| Crystal | Symmetry | Case | Method | Remark | Result |
|---|---|---|---|---|---|
| (101) surface of α-cristobalite SiO2 with 4.9 chlorine atoms per square nanometer | - | etch step (*O)2SiCl2 + HCl(g) + H2O(g) → (*O)SiCl3 + *OH + H2O(g) (HCl breaking the Si-O back bond, with H2O as the proton's relay; once the site has reacted with 1 HCl), 1.63 nm² surface cell | transition-state theory on HSE06-D3(BJ)//r2SCAN+rVV10 with a ωB97M-V cluster correction | r2SCAN+rVV10 missed its lab check on barriers | log10 of the forward rate constant (s⁻¹) at 25 °C, starting from the adsorbed reactant -19.4; log10 of the forward rate constant (s⁻¹) at 250 °C, starting from the adsorbed reactant -7.1; log10 of the forward rate constant (s⁻¹) at 600 °C, starting from the adsorbed reactant -0.6 |
| amorphous 3:2:1 indium-gallium-zinc oxide | - | In atom (neighbours O at 2.06, 2.17, 2.19, 2.26, 2.28 and 2.34 Å; nearest metal Zn at 3.19 Å; 4.65 Å from the defect) at an O vacancy with one H 3.3 Å away (charge 0; as H on metal; the missing O was bonded to 1 Ga and 3 Zn; the metals nearest to the vacant site are Ga at 1.7 Å, In at 1.9 Å, Zn at 2.2 Å, Ga at 3.3 Å and In at 3.8 Å) | DFT-r2SCAN | not checked against measurements; a learned potential made the glass; this method's Ga and In couplings were 30 to 70% too small in two measured radicals; the isotropic part lacks core polarization; this form is never the stable one in HSE06 | A_iso(¹¹⁵In) 50.9 MHz; ¹¹⁵In hyperfine coupling tensor principal component (smallest in magnitude) 48.5 MHz; second-strongest principal hyperfine coupling to the indium-115 nucleus 48.7 MHz; largest-magnitude principal value of the ¹¹⁵In hyperfine tensor 55.7 MHz |
| thermal ALD of ZrSi2 on Si-terminated ZrSi2(021) (axes c < a < b) from Zr(N(CH3)2)4, then Si3H8 | - | doses: 10 Pa for 2 s then 100 Pa for 10 s, with 5 s purges | a mean-field microkinetic model on rev-vdW-DF2 (worse than guessing on published processes) | this model missed its lab check; growth from the precursor alone may be false; the model has no sink for the precursor's carbon, so any that stays limits growth; unlimited, CVD-like growth from an endless supply of gas, with solid C favoured; the precursor alone deposits more if its residues can form a compound; not yet steady | net per-cycle Si growth at 400 °C 1.3 atoms/nm²; net per-cycle Zr growth at 400 °C 0.65 atoms/nm² |
| orthorhombic HfO2 (hafnium oxide) | Pca21 | S_{O}, site 4a (3 Hf, 1 O neighbours, ⟨d⟩ = 2.21 Å), growth regime that favours it most, Δμ(S) = 0 eV, Δμ(O) = -2.93 eV | r2SCAN with HSE06 band edges | an unsure finite-size correction; not checked against measurements | charge-state +6 formation energy (EF at the VB maximum) -6.56 eV |
| Ge(001)-(2×1) with all other surface sites capped by H | - | reaction SiHCl3(g) → SiHCl2* + Cl* (dissociative adsorption; SiHCl2 goes to the Ge atom and Cl to the Ga atom) at the two atoms of one dimer (bare Ge and bare Ga), 2.56 nm² surface cell | HSE06-D3(BJ)//r2SCAN+rVV10 with a ωB97M-V cluster correction | not checked against measurements | adsorption energy of the reactant before it reacts (negative values mean binding) -0.65 eV |
| reaction SiN(CH3)2* → N(CH3)2* + Si* on Mo/Si-terminated tetragonal MoSi2(110) | - | - | rev-vdW-DF2 | not checked against measurements | ΔE of reaction with adsorbates at infinite separation 0.02 eV |
| amorphous oxide of In and Zn in the atomic ratio 5:1 | - | O atom (bonded to 2 In and 2 Zn; 3.55 Å from the defect) at an O vacancy holding two H (charge +2; as one H on metal and a hydroxyl; the missing O was bonded to 3 In; nearest metals In at 2.0 Å, In at 2.1 Å, In at 2.3 Å, Zn at 3.4 Å and In at 3.6 Å) | DFT-r2SCAN | not checked against measurements; a learned potential made the glass; without the cell's charged background, about 0.2 eV higher per unit of positive charge; with the core hole its sign may differ | O 1s BE shift (initial state only) vs. mean O BE of the defect-free film -0.51 eV; O 1s binding energy shift in the initial-state approximation, relative to the same atom without the defect 0.17 eV |
| Sr-doped polar orthorhombic Hf0.75Zr0.25O2 (Pca2₁) with Sr on 6.25% of cation sites and charge-compensating vacancies on 3.12% of O sites | - | stress-free, one SQS (Hf23Zr7Sr2O62), homogeneous switching, polar layers become spacers and spacers become polar | DFT (LDA) | the same calculation in r2SCAN+rVV10 missed its lab check; real films switch at far lower fields | ideal coercive field from the steepest point of the switching energy profile, forward 7.7 MV/cm; Ec,int from the path's maximum slope, backward direction 1.9 MV/cm |
| substitutional Mn on the Si site at the Σ3 (112)[1-10] symmetric tilt grain boundary in CoSi2 (fluorite structure) | - | one impurity atom per 1.04 nm² | RPBE | not checked against measurements; the fracture surfaces are metastable | change in Griffith work of interfacial separation per solute atom (Rice-Wang, negative if embrittling), solute at the energetically preferred site on either fracture surface -0.65 eV |
| nitrogen vacancy with an added fluorine atom near the interface of HfO2 deposited on GaN(0001) | - | at a depth of 1.5 Å in GaN, measured from interface 1 between its Ga face (0001) and HfO2 | TASK | one site in one model; a metastable level in HSE06; includes a wider rearrangement of the stack; its depth differs with its charge; the same calculation in HSE06 missed its lab check | thermodynamic charge transition level ε(+1/0) referenced to the GaN valence band maximum 1.84 eV |
| cubic Y2O3 | Ia-3 | Ca on Y's site next to Ca on Y's site, charge -1, spin 1/2, on the Y site with 6 O at a mean 2.28 Å and the Y site with 6 O at a mean 2.28 Å, about C1 symmetry, nucleus: Y with 6 O at 2.25 to 2.29 Å, 2.29 Å from the atom with the most spin | PBEsol on HSE06 geometries | this charge is never the stable one | net spin within the atom's Voronoi cell -0.010 electrons |
| otherwise clean GaP(001)-2×4 with mixed dimers | - | reaction C2H5* + H* → C2H6(g) (recombinative desorption) at the two atoms of one dimer (Ga-C2H5 and P-H), 2.36 nm² supercell | r2SCAN+rVV10 | this method missed its lab check on barriers; a higher saddle may lie on the way; the surface rearranged as it relaxed | reaction barrier 1.54 eV; ΔE‡_rev (adsorbed products → TS) 1.55 eV |
| Pca2₁ HfO2 with Ba on 6.25% and Nb on 12.5% of the cation sites | - | fully relaxed, one Hf26Nb4Ba2O64 special quasirandom structure (SQS), single-domain, x_1 along the long axis and x_3 along P, with P referenced to fluorite | DFT-r2SCAN | not checked against measurements | e33 -1.54 C/m²; e31 -2.94 C/m²; e32 -2.32 C/m²; e15 -0.49 C/m²; e24 0.49 C/m² |
| cubic NiAl (nickel monoaluminide) | Pm-3m | F at a vacancy of Ni near Ni on Al's site | DFT-PBEsol | not checked against measurements | formation energy relative to that of off-center F on Al's site -0.87 eV |
| Mo(110), with half a layer of O in threefold hollows (2×1) | - | one impact of a neutral 15 eV Ar atom, incident along the normal, aimed at a point 0.1 Å from the middle of the widest gap between the top atoms, on a line that passes 1.57 Å from Mo 0.1 Å below the top and 1.60 Å from Mo 0.1 Å below the top, slab at 0 K, depths below the host's highest atom, negative above it | r2SCAN molecular dynamics | one trajectory, not a mean | distance from the projectile to the nearest atom at 1.3 fs 3.80 angstrom; distance from the projectile to the nearest atom at 8.9 fs 3.36 angstrom; distance from the projectile to the nearest atom at 16.6 fs 3.00 angstrom; distance from the projectile to the nearest atom at 24.5 fs 2.54 angstrom; distance from the projectile to the nearest atom at 33.1 fs 2.09 angstrom; distance from the projectile to the nearest atom at 40 fs 1.92 angstrom |
| wurtzite gallium nitride | P63mc | S_{N}–Be_{Ga}, charge 0, atom: Be with 3 N at 1.75 to 1.76 Å and 1 S at 2.14 Å, part of the defect | HSE06 ΔSCF on r2SCAN geometries | such values missed their lab check, which had only other elements | Be 1s XPS chemical shift vs. Be on the Ga site (q = -1) 0.45 eV |